Computed values

1. Cs2HfTe3 (space group Cmcm): r2SCAN+rVV10 mean Bader charge (Cs) 0.79 e, mean Bader charge (Hf) 1.80 e, mean Bader charge (Te) -1.12 e